1. CdGaAlSTe2Se in P1: DFT-HSE06 theoretical E$_{g}$ 2.4 eV
2. orthorhombic Ga$_{5}$P$_{4}$Sb in Imm2: r2SCAN+D4 theoretical E$_{g}$ 0.9 eV
3. tetragonal La$_{2}$O$_{5}$Te$_{2}$Zr$_{2}$ in I4/mmm, external pressure of 12 GPa: DFT-HSE06 theoretical E$_{g}$ 1.3 eV
4. trigonal CdCu$_{3}$O$_{6}$Zn$_{2}$ in P3m1: TASK theoretical E$_{g}$ 0.0 eV
5. monoclinic AsInS$_{3}$ in C2/m: rVV10 theoretical E$_{g}$ 0.9 eV
6. monoclinic KLaRbTe$_{4}$Y in P2/m, +1.6% biaxial (001) strain at constant perpendicular cell length: DFT-HSE06 theoretical E$_{g}$ 2.2 eV
7. InGa2N2As in P3m1: OFR2 theoretical E$_{g}$ 0.0 eV
8. orthorhombic InNTi$_{3}$ in Cmmm: HSEsol+SOC theoretical E$_{g}$ 0.0 eV
9. triclinic Br$_{5}$CaClV in P1: DFT-HSE06 theoretical E$_{g}$ 1.7 eV
10. rutile O$_{2}$Sn in P4$_{2}$/mnm, sheared by +1.2% between the [001] and [110] axes: DFT-HSE06 theoretical E$_{g}$ 2.9 eV; vs experiment: unstrained O2Sn (P42/mnm): band gap = 3.64 eV
11. ZnC4H4S4 in C2: DD-PBE0 theoretical E$_{g}$ 4.2 eV
12. SrTiPd2Al in I-4m2: PBEsol+DMFT theoretical E$_{g}$ 0.0 eV
13. monoclinic AsAuTe$_{4}$ in C2/m, external pressure of 1.5 GPa: DFT-PBEsol theoretical E$_{g}$ 0.0 eV
14. orthorhombic GaIn$_{3}$S$_{4}$ in Cmcm: DFT-r2SCAN theoretical E$_{g}$ 1.0 eV
15. trigonal Pb$_{4}$SeSn$_{2}$Te$_{5}$ in P3m1: DFT-r2SCAN theoretical E$_{g}$ 0.7 eV
16. Mg4ZnO5 in R-3m, +1.6% biaxial strain in the (0001) plane, other dimensions held: DFT-HSE06 theoretical E$_{g}$ 5.1 eV